DFT results

Compound  Space group  System  Functional  Remark  Result
diamond-cubic Ge  -  complex of the oxygen interstitial and a phosphorus substitutional, at the experimental lattice parameters, charge state +1  r²SCAN  such values missed their lab check; one k-point can split like atoms by about 0.3 eV  initial-state Ge 2p core-level binding energy shift relative to the pristine crystal for an atom 4.4 Å from the defect center (higher value of 2 inequivalent site types at that distance) 0.20 eV; Ge 2p binding energy shift relative to defect-free bulk in the initial-state approximation (single atom 4.5 Å from the defect centre) 0.22 eV
zinc-blende SiGe  F-43m, No. 216  complex of the oxygen interstitial and boron at the germanium position, -1 charge state in the ordered alloy  r²SCAN  such values missed their lab check; one k-point can split like atoms by about 0.3 eV  Ge 2p binding-energy shift from the defect-free crystal in the initial-state approximation (average of 3 atoms 3.7 Å from the defect center) -0.43 eV; Ge 2p binding-energy shift from the defect-free crystal in the initial-state approximation (average of 4 atoms 3.8 Å from the defect center) -0.23 eV; Ge 2p binding-energy shift from the defect-free crystal in the initial-state approximation (average of 3 atoms 4.3 Å from the defect center) -0.38 eV